Computed values

| crystal | system | theory | Zr–O distance for the bond formed in the reaction, in the product [Å] |
|---|---|---|---|
| alpha-cristobalite SiO₂ (101) surface, single silanol coverage 4.9 /nm² | reaction O-Zr(NEtMe)3* + OH → O-Zr(NEtMe)2(OH)* + NEtMe (ligand's substitution by a radical; following O-H* + Zr(NEtMe)4 → O-Zr(NEtMe)3* + HNEtMe; the grafted Zr is bonded to one O and one OH of the surface), surface supercell of 1.63 nm² | r2SCAN+rVV10 | 2.03 |
| hydroxylated monoclinic ZrO₂(1̄11) surface with a bridging OH density of 4.5 nm⁻² | reaction O-Zr(NEtMe)3* + OH → O-Zr(NEtMe)2(OH)* + NEtMe (ligand's substitution by a radical; following O-H* + Zr(NEtMe)4 → O-Zr(NEtMe)3* + HNEtMe; the grafted Zr is bonded to two O of the surface), surface supercell of 1.33 nm² | r2SCAN+rVV10 | 2.10 |